Calculated properties

formula	case	method	remark	result
germanium monovacancy near the interface of GeO₂ with the (001) face of germanium	in Ge, d = 2.1 Å from interface 1, site CN = 4 (Ge), EF − EV(Ge) = 0, referenced to Ge	r2SCAN meta-GGA	one site in one model; includes a wider rearrangement of the stack; its rebonding leaves an atom further out short of a bond; not converged with the cell's size; not checked against measurements	defect formation energy E_f for q = -4 3.38 eV
RuF₂ adsorbed on RuAl(110) exposing both Al and Ru atoms	-	rev-vdW-DF2	this method missed its lab check	formation energy, ΔE_form, using solid Ru, HF gas and H₂ gas as references -0.31 eV
adsorbed H atom on CH₃C-precovered Ir(111), CH₃C precoverage 5.0 × 10¹⁴ cm⁻²	1.61 nm² surface supercell	rev-vdW-DF2	this method missed its lab check on clean surfaces	formation energy relative to H₂(g) -0.45 eV
SiH3 adsorbed on Co/Si-terminated CoSi(100) precovered with 1.9 (EtCp) per nm²	1.56 nm² cell	RPBE//rev-vdW-DF2	the same calculation in rev-vdW-DF2 missed its lab check on clean surfaces	formation energy with SiH₄(g) and H₂(g) as reference states -0.60 eV
substitutional N on an O site near the amorphous HfO₂/amorphous InGa₃Zn₂O₈ interface	0.6 Å into the amorphous InGa3Zn2O8 from interface 1, at a site bonded to 1 Ga + 1 Hf + 1 Zn, Fermi level at the VBM of amorphous InGa3Zn2O8, against N2 molecules and O2 molecules	r2SCAN meta-GGA	one site in one model; includes a wider rearrangement of the stack; not converged with the cell's size; an unsure charge correction; not checked against measurements	defect formation energy E_f for q = +5 -2.64 eV
Ga vacancy near the HfO₂/GaN(0001) interface	3.5 Å deep into the GaN at interface 1 (Ga-face (0001) GaN vs HfO₂), site with 4 N neighbours, Fermi energy at the GaN VBM, α-Ga as the Ga reservoir	HISS	one site in one model; the defect moves or rebonds away from this site; includes a wider rearrangement of the stack; a hybrid's energy for a metal is a doubtful reference; not checked against measurements	defect formation energy E_f for q = +3 1.51 eV; defect formation energy E_f for q = +2 3.11 eV
near-interfacial O_i defect in an a-La₂O₃/a-SiO₂ stack	5.3 Å into amorphous La₂O₃ from interface 1, bonded to 3 La + 1 O at charge +2 and to 4 La at charge -2, EF at the VBM of amorphous La₂O₃, vs O₂ molecules	r2SCAN meta-GGA	one site in one model; includes a wider rearrangement of the stack; the defect moves or rebonds away from this site; not checked against measurements	defect formation energy E_f for q = -2 1.24 eV
substitutional Zn on an Hf site near the amorphous HfO₂/amorphous In₃GaZn₂O₈ interface	in a-HfO₂ at 2.0 Å from interface 1, site with 8 bonds to O, EF set at the a-In₃GaZn₂O₈ valence-band edge, against hcp Zn and hcp Hf phases	HSE06 hybrid DFT	one site in one model; includes a wider rearrangement of the stack; not converged with the cell's size; a hybrid's energy for a metal is a doubtful reference; not checked against measurements	defect formation energy E_f for q = -1 10.46 eV; defect formation energy E_f for q = -2 11.77 eV
NiCl adsorbed on the Al-terminated Ni₂Al₃(101̄1) surface	-	r2SCAN+rVV10//rev-vdW-DF2	the same calculation in rev-vdW-DF2 missed its lab check	formation energy, ΔE_form, using solid Ni, HCl gas and H₂ gas as references -2.27 eV
Hf(HF)(NH)F adsorbed on HfN(100) exposing both Hf and N atoms	-	r2SCAN+rVV10//rev-vdW-DF2	the same calculation in rev-vdW-DF2 missed its lab check; some starts fell apart, so it may be short-lived	formation energy ΔEf with respect to solid hafnium and gaseous HF, NH₃ and H₂ -4.36 eV
an O vacancy holding one H in amorphous In-Hf oxide (In:Hf = 5:1)	mean over sites, Fermi level at the conduction band minimum, against ½O2 and ½H2	r2SCAN meta-GGA	a learned potential made the glass; not checked against measurements	E^f (q = +1) 3.06 eV
O vacancy near the interface of HfO₂/SiO₂ on Si(110)	0.2 Å into the amorphous SiO2 from interface 1, the upper (110) face of Si against SiO2, at a site bonded to 2 Si, Fermi level at the VBM of Si, against O2 molecules	HISS	one site in one model; not checked against measurements	defect formation energy E_f for q = +1 6.98 eV; defect formation energy E_f for q = 0 4.60 eV; defect formation energy E_f for q = -1 7.99 eV
AlBrCl on aluminum-terminated D0₂₃-structured ZrAl₃(110)	-	r2SCAN+rVV10//rev-vdW-DF2	the same calculation in rev-vdW-DF2 missed its lab check	formation energy ΔEf with respect to solid aluminum and gaseous HBr, HCl and H₂ -3.58 eV
V_C near the SiO₂/4H-SiC(112̄0) interface	5.3 Å into the 4H-SiC from interface 1, at a site bonded to 4 Si, Fermi level at the VBM of 4H-SiC, against graphite	r2SCAN meta-GGA	one site in one model; not checked against measurements	defect formation energy E_f for q = +2 2.36 eV; defect formation energy E_f for q = +1 3.46 eV; defect formation energy E_f for q = 0 4.77 eV; defect formation energy E_f for q = -1 7.12 eV; defect formation energy E_f for q = -2 9.54 eV
one added water molecule (whole or as two hydroxyls) in amorphous Ga-Zn oxide (Ga:Zn = 5:1)	at a site beside a void where it rests at charge 0 as a whole molecule, with O bonded to Ga at 2.14 Å, Fermi level at the conduction band minimum, against water vapour	DD-PBE0	a learned potential made the glass; not checked against measurements, and a related check on crystals missed; without dispersion; one site in one model	E^f (q = 0) -0.13 eV
Cu(CH3C(O)CHC(CH2)O)(acac) adsorbed on Al/Cu-terminated η2-CuAl(001) (axes b < c < a)	acac: acetylacetonate	optB88-vdW//rev-vdW-DF2	the same calculation in rev-vdW-DF2 missed its lab check	formation energy ΔEf with respect to solid copper and gaseous CH₄, H₂O and H₂ 6.22 eV